First-principles data

When the gas-phase dissociative electron attachment e⁻ + InCpMe2 → InCpMe + CH3⁻ is calculated with ωB97M-V//ωB97X-D3(BJ) (remark: not checked against measurements), the thermochemical threshold Eth(0 K) is 2.50 eV.